Computed values

* cuprous oxide [#96], (1 0 1) face, 10.5 Å film: HSE (remark: doubtful: it includes the strain energy of another functional's geometry) surface energy σ 0.47 J/m²
* NiAgCu4 [#164], (10-10) face, 6.7 Å film: HSE (remark: doubtful: it includes the strain energy of another functional's geometry) surface energy σ 1.17 J/m²
* Ca4Au2Ge [#166], (10-11) face, 8.6 Å film: HSE (remark: doubtful: it includes the strain energy of another functional's geometry) surface energy σ 0.67 J/m²
* BaMgBiH [P3m1], (11-20) surface, 12.0 Å film: r²SCAN surface energy σ 0.61 J/m²
* RbKNaSb [#216], (1 1 0) face, 8.6 Å film: r²SCAN surface energy σ 0.30 J/m²
* Hf2NiSi2 [#127], (1 0 0) face, 9.2 Å film: HISS (remark: doubtful: it includes the strain energy of another functional's geometry) surface energy σ 2.28 J/m²
* NbCo2 [#194], (10-10) face, 4.1 Å film: HSE (remark: doubtful: it includes the strain energy of another functional's geometry) surface energy σ 2.40 J/m²
* niobium diphosphide [#12], (0 1 0) face, 9.7 Å film: GGA-PBEsol surface energy σ 2.06 J/m²